- amorphous In-Ga-Zn oxide (In:Ga:Zn = 10:1:1), O atom (bonded to 4 In at 2.11 to 2.32 Å), defect-free, quenched sample 2: r2SCAN meta-GGA (remark: such values missed their lab check; a learned potential made the glass; the sign means little, as η is near 1) ¹⁷O quadrupolar coupling constant C_Q 2.36 MHz, quadrupolar asymmetry 0.94
- wurtzite aluminum nitride, As_Al center, -3 charge state, S = 1/2, symmetry close to C1: HSE06 hybrid DFT (remark: this charge is never the stable one) integrated spin density summed over all Al sites 0.16 electrons, integrated spin density summed over all As sites 0.46 electrons, integrated spin density summed over all N sites 0.38 electrons